First-principles data

Task: estimate the a mean-field microkinetic model on r2SCAN+rVV10//rev-vdW-DF2 (worse than guessing on published processes) result for thermal ALD of Ru on the Ru(0001) surface from bis(cyclopentadienyl)ruthenium and H2O (doses: 10 Pa for 2 s then 100 Pa for 10 s, with 5 s purges) (remark: this model missed its lab check; the model has no sink for the precursor's carbon, so any that stays limits growth; no growth of Ru, with solid C favoured; that may be false, as this functional puts deposition too far uphill).
Answer: net number of Ru atoms deposited per unit area per cycle at 100 °C 0.00 atoms/nm², net number of Ru atoms deposited per unit area per cycle at 200 °C 0.00 atoms/nm² and net number of Ru atoms deposited per unit area per cycle at 300 °C 0.00 atoms/nm²